Computed values

With r2SCAN+rVV10, we obtain for the etch step (*O)3Si(OH) + HF(g) + NH3(g) → (*O)3SiF + H2O(g) + NH3(g) (HF replacing OH, with NH3 as the proton's relay) on amorphous SiO2 surface with OSiMe3 and OH coverages of 2.1 and 2.1 nm⁻², respectively (at the silicon atom originally bound to oxygen at 1.60, 1.61, 1.62 and 1.65 Å, with the 1.62 Å bond being cleaved, 1.45 nm² slab model) (remark: one patch of a glass that a learned potential made; one site of one small amorphous model) an E_HOMO (slab, before reaction, vs. vacuum) of -7.00 eV, a lowest unoccupied level of the slab relative to the vacuum level before reaction of -1.40 eV, an E_HOMO of the reacted slab (E_vac = 0, any gas product removed) of -6.83 eV and a lowest unoccupied eigenvalue of the reacted slab, referenced to the vacuum level, with no gas-phase products present of -1.26 eV.